Computed values

Q: What does r2SCAN give for rhombohedral RbMoS₂ (space group R-3m, rhombohedral)?
A: The total magnetic moment per atom is 0.0 Bohr magnetons per atom.

Task: estimate the r2SCAN result for monoclinic Tl₂FeS₅ (space group C2, monoclinic).
Answer: total magnetic moment per atom 0.0 Bohr magnetons per atom

Q: What does PBE give for rhombohedral K₆AsI₃ (space group R-3, rhombohedral)?
A: The total magnetic moment per atom is 0.0 Bohr magnetons per atom.

Task: estimate the r2SCAN result for tetragonal CaTiN₂ (space group P4/nmm, tetragonal).
Answer: total magnetic moment per atom 0.0 Bohr magnetons per atom

Q: What does r2SCAN give for NbC (space group P63/mmc)?
A: The total magnetic moment per atom is 0.0 Bohr magnetons per atom.

Task: estimate the LDA result for monoclinic TlP₆Cl (space group Pc, monoclinic).
Answer: total magnetic moment per atom 0.0 Bohr magnetons per atom

Task: estimate the PBE result for rhombohedral CaMgNi₃Si (space group R3m, rhombohedral).
Answer: total magnetic moment per atom 0.0 Bohr magnetons per atom

Task: estimate the r2SCAN result for tetragonal Mn₂Co₂Zn (space group P4₁2₁2, tetragonal).
Answer: total magnetic moment per atom 2.1 Bohr magnetons per atom